Computed values

ordered GaP0.125As0.875 (Cm), Zn dopant on a Ga site (site 2 of 8), 1/16 substitution
functional: PET-OMAD-S (machine-learned potential)
ΔE_sub: 0.54 eV

Ir4Rh4Ni, (110) film, about 11 Å thick (on the ordered crystal's own axes)
functional: HSE
computed band gap Eg: 0.00 eV

AcCN2F (P21/m), neutral F vacancy, 40-atom cell
functional: HSEsol
computed largest eigenvalue gap in the neighborhood of the Fermi level: 3.139 eV
computed E_LUMO − E_HOMO: 1.293 eV
net spin magnetic moment per cell: 1 μB
maximum site-projected spin moment: 0.083 μB

ordered Si0.5Ge0.5 (R3), neutral antisite Ge on the Si sublattice (next to 4 Ge), supercell of 32 atoms, under germanium-rich conditions
functional: GGA-PBEsol
ΔEf: 0.25 eV

TaPd2Cu (I4/mmm), (100)-oriented surface, film thickness 3.8 Å
functional: EAM (force field)
surface energy γ: 1.76 J m-2

In3Ga2PSb4 (R3m), (11-20)-oriented surface, film thickness 4.4 Å
functional: r²SCAN
electron affinity χ: 3.73 eV

ZrAg4 (I4/m)
functional: HSE
DOS within ~0.2 eV of EF: 0.324 states/eV per atom

Sc2Ru3Al (Cmmm), (010)-oriented surface, film thickness 19.7 Å
functional: vdW-DF3-opt2
DOS within ~0.2 eV of EF: 0.942 states/eV per atom